InAg$_6$Sr$_2$ [P$\bar{3}$m1, No. 164] by PET-MAD-S 1.6 (machine-learned potential) -> stiffness matrix element C44 18.95 GPa, Poisson's ratio (Voigt–Reuss–Hill average) 0.393, polycrystalline P-wave velocity 3.075 km s⁻¹, transverse elastic wave velocity in the polycrystal 1.290 km s⁻¹, elastic Debye temperature θ$_D$ 152.3 K
Tl2Cu2GeTe4 [Fmm2], (110) surface, 4.1 Å film by HSE -> VBM depth below vacuum 5.44 eV